Simulation summary

Within r2SCAN+rVV10, Na3Cd5 (I-4m2, No. 119) is found to have a magnetization M of 0.00 Bohr magnetons per atom. Within r2SCANh, Cs3IO5 (Cmcm, No. 63) is found to have a magnetization M of 0.00 Bohr magnetons per atom. La2YC6 (C2/m) was studied in optB86b-vdW, where its magnetization M equals 0.00 Bohr magnetons per atom. Co4Zn (I4/m, No. 87) was studied in DFT-r2SCAN, where its magnetization M equals 1.39 Bohr magnetons per atom. Ni2MnTi3(PO4)6 (R3) was studied in r2SCAN+U, where its magnetization M equals 0.00 Bohr magnetons per atom. Mn2Pd6Cu (P42/mnm, No. 136) was studied in r2SCAN+rVV10, where its magnetization M equals 0.00 Bohr magnetons per atom. Ba3Sb2O (Pbam, No. 55) was studied in DFT-r2SCAN, where its magnetization M equals 0.00 Bohr magnetons per atom. Within r2SCANh, ScGaO3 (C2/m) is found to have a magnetization M of 0.00 Bohr magnetons per atom.